DFT results

MgBAsO₅ (P2₁/c, no. 14) by DFT (r2SCAN) -> calculated density 4.51 g/cm^3, energy relative to the most stable decomposition products 84 meV/atom, cohesive energy (E_coh) 5.25 eV per atom